e + WH₂F₂ → H + WHF₂+ + 2e (dissociative ionization, gas phase) by r²SCAN-D4//ωB97X-D3(BJ) (remark: not checked against measurements; a ground state's spin is unsure) => minimum energy thermochemically required for the reaction at 0 K 11.13 eV
the gas-phase dissociative electron attachment e⁻ + WF4(NH2) → WF4⁻ + NH2 by PBE0-D3(BJ)//ωB97X-D3(BJ) (remark: not checked against measurements) => minimum energy thermochemically required for the reaction at 0 K 1.72 eV
e + OAc → O + CH₃CO+ + 2e (dissociative ionization, gas phase), parent molecule: the neutral radical of the acetato ligand by PBE0-D3(BJ)//ωB97X-D3(BJ) (remark: not checked against measurements) => minimum energy thermochemically required for the reaction at 0 K 11.55 eV
the gas-phase dissociative ionization e⁻ + (CF3)2C=CH2 → (CF3)2CCH⁺ + H + 2 e⁻, parent molecule: hexafluoroisobutene by PBE0-D3(BJ)//ωB97X-D3(BJ) => minimum energy thermochemically required for the reaction at 0 K 14.41 eV
the gas-phase dissociative electron attachment e⁻ + CdI → Cd + I⁻ by CCSD(T)//ωB97X-D3(BJ) (remark: not checked against measurements) => minimum energy thermochemically required for the reaction at 0 K -2.08 eV
the gas-phase dissociative electron attachment e⁻ + TaF2(OH) → TaF(OH) + F⁻ by ωB97M-V//ωB97X-D3(BJ) (remark: not checked against measurements; a ground state's spin is unsure) => minimum energy thermochemically required for the reaction at 0 K 3.44 eV
ionizing electron–Nb(NH₂)₂ collision producing Nb(NH₂) + NH₂⁺ + 2e in the gas phase by ωB97M-V//ωB97X-D3(BJ) (remark: not checked against measurements) => minimum energy thermochemically required for the reaction at 0 K 15.12 eV
gas-phase dissociative ionization e⁻ + Hnacnac → CH3NHC(CH2)CHC(CH3)NCH3 + H⁺ + 2 e⁻, parent molecule: N,N'-dimethyl-2,4-pentanediimine (enamine) by PBE0-D3(BJ)//ωB97X-D3(BJ) => minimum energy thermochemically required for the reaction at 0 K 17.21 eV